According to r2SCAN, a (111)-oriented surface of L12 LuPt3 [Pm-3m] has a work function of 4.59 eV.
At the r²SCAN+rVV10 level, Ga3Y5 [P63/mcm] shows a theoretical energy band gap of 0.00 eV.